First-principles data

At the SCAN0 level, AlGa2In2P5 (space group I-4m2) (with the lattice vectors of In2Ga2AlAs5) shows a theoretical lowest direct band-gap energy E_dir of 2.246 eV.
At the DFT (r2SCAN) level, Ca3F8Pb (space group Pm-3m) shows an atomic volume of 14 Å^3/atom.
According to DFT (PBEsol), Ge7Si (space group I-42m) has a ΔH_f of 0.0 eV/atom.
At the DFT (PBEsol) level, KScGeBr3Cl3 (space group P1) shows an atomic volume of 31 Å^3/atom.